First-principles data

Calculations on the 197Au Mössbauer spectrum of Cs2CoAuI6 (Fmmm) with r²SCAN+rVV10 yield a quadrupole splitting (Au) of -1.74 mm/s, a field gradient Vzz (Au) of -16.4 ×10²¹ V/m² and a field gradient's asymmetry (Au) of 0.12.
With r²SCAN, we obtain for the 193Ir Mössbauer effect in LaMgIrGe2 (I-4m2, tetragonal) a quadrupole splitting (Ir) of -0.33 mm/s, a field gradient Vzz (Ir) of -2.15 ×10²¹ V/m² and a field gradient's asymmetry (Ir) of 0.00.
With r²SCAN, we obtain for the 193Ir Mössbauer spectrum of V3Rh3Ir2 (Immm) a quadrupole splitting (Ir) of -0.75 mm/s, a field gradient Vzz (Ir) of -4.67 ×10²¹ V/m² and a field gradient's asymmetry (Ir) of 0.54.
With r²SCAN, we obtain for the 197Au Mössbauer effect in HfRh2Au (P4/mmm, tetragonal) a quadrupole splitting (Au) of -0.85 mm/s, a field gradient Vzz (Au) of -7.97 ×10²¹ V/m² and a field gradient's asymmetry (Au) of 0.00.
With r²SCAN, we obtain for the 193Ir Mössbauer effect in YIr2PdB (P4/mmm, tetragonal) a quadrupole splitting (Ir) of 3.17 mm/s, a field gradient Vzz (Ir) of 18.4 ×10²¹ V/m² and a field gradient's asymmetry (Ir) of 0.88.
Calculations on the 193Ir Mössbauer effect in Ti3CoIr2GaAl2 (Amm2, orthorhombic) with r²SCAN yield a quadrupole splitting (Ir) of 3.36 mm/s, a field gradient Vzz (Ir) of 21.7 ×10²¹ V/m² and a field gradient's asymmetry (Ir) of 0.19.
With r²SCAN, we obtain for the 193Ir Mössbauer effect in La3RhIrPtSn3 (P-6, hexagonal) a quadrupole splitting (Ir) of 7.21 mm/s, a field gradient Vzz (Ir) of 46.7 ×10²¹ V/m² and a field gradient's asymmetry (Ir) of 0.00.
Calculations on the 197Au Mössbauer spectrum of Au3In3Sb (R-3) with r²SCAN yield a quadrupole splitting (Au) of 0.91 mm/s, a field gradient Vzz (Au) of 7.88 ×10²¹ V/m² and a field gradient's asymmetry (Au) of 0.76.
Calculations on the 197Au Mössbauer effect in VAuZn (Cmcm, orthorhombic) with r²SCAN yield a quadrupole splitting (Au) of -1.80 mm/s, a field gradient Vzz (Au) of -16.0 ×10²¹ V/m² and a field gradient's asymmetry (Au) of 0.60.
Calculations on the 197Au Mössbauer effect in LaAu(CO3)2 (C2/c, monoclinic) with r²SCAN yield a quadrupole splitting (Au) of -3.61 mm/s, a field gradient Vzz (Au) of -33.9 ×10²¹ V/m² and a field gradient's asymmetry (Au) of 0.16.
With r²SCAN, we obtain for the 193Ir Mössbauer effect in Sc4FeIr (C2/c, monoclinic) a quadrupole splitting (Ir) of 2.09 mm/s, a field gradient Vzz (Ir) of 12.6 ×10²¹ V/m² and a field gradient's asymmetry (Ir) of 0.67.
With r²SCAN, we obtain for the 197Au Mössbauer effect in YAu2Zn2 (I4/mmm, tetragonal) a quadrupole splitting (Au) of -2.30 mm/s, a field gradient Vzz (Au) of -21.6 ×10²¹ V/m² and a field gradient's asymmetry (Au) of 0.00.
Calculations on the 193Ir Mössbauer effect in IrIn3F (Cmmm, orthorhombic) with r²SCAN+rVV10 yield a quadrupole splitting (Ir) of 1.40 mm/s, a field gradient Vzz (Ir) of 8.42 ×10²¹ V/m² and a field gradient's asymmetry (Ir) of 0.68.
With r²SCAN, we obtain for the 193Ir Mössbauer effect in La5IrSi2 (Pnma, orthorhombic) a quadrupole splitting (Ir) of 5.66 mm/s, a field gradient Vzz (Ir) of 34.1 ×10²¹ V/m² and a field gradient's asymmetry (Ir) of 0.69.
Calculations on the 197Au Mössbauer effect in BaPdAu (P-6m2, hexagonal) with r²SCAN yield a quadrupole splitting (Au) of 3.15 mm/s, a field gradient Vzz (Au) of 29.7 ×10²¹ V/m² and a field gradient's asymmetry (Au) of 0.00.
Calculations on the 193Ir Mössbauer effect in La2Ni3IrGa4 (P-4m2, tetragonal) with r²SCAN yield a quadrupole splitting (Ir) of 1.77 mm/s, a field gradient Vzz (Ir) of 11.4 ×10²¹ V/m² and a field gradient's asymmetry (Ir) of 0.00.